According to r2SCAN meta-GGA, LaNiSi (P21/c) has a NN Ni–Si separation of 2.23 angstrom and a NN La–Ni separation of 2.81 angstrom.

According to r2SCAN+rVV10, KCeUS4 (potassium cerium uranium sulfide) (Imma) has an electron DOS effective mass of 2.9 mₑ, an effective density of states at the conduction band edge at 300 K of 1.2e+20 cm^-3, an E(next same-spin CB) − E(lowest CB) of 0.00 eV, an exchange splitting between the conduction band minima of the two spin channels of 0.82 eV, a hole DOS effective mass of 23 mₑ and a 300 K effective density of valence-band states NV of 2.8e+21 cm^-3.

According to r2SCAN meta-GGA, Pd2SrSiAs (I4mm) has a lightness (L*) of 72, an a* value of 11, a colour coordinate b* of 5 and a C* (CIELAB color) of 12.

At the r2SCAN meta-GGA level, CoLi2GeS4 (Pc) shows a cobalt electric field gradient (Vzz) of -1.52 ×10²¹ V/m², an EFG asymmetry parameter η at the Co site of 0.67, an abs(CQ) for Co of 15.5 MHz, a highest Co NQR frequency of 3.16 MHz, a germanium electric field gradient (Vzz) of 0.46 ×10²¹ V/m² and an EFG asymmetry parameter η at the Ge site of 0.75.